Task: estimate the HSE06 result for Ga3CaN3 [R3m, rhombohedral].
Answer: calculated band gap Eg 2.5 eV

Task: estimate the r²SCAN result for CuSrF4 [Cmc21, orthorhombic].
Answer: calculated band gap Eg 1.3 eV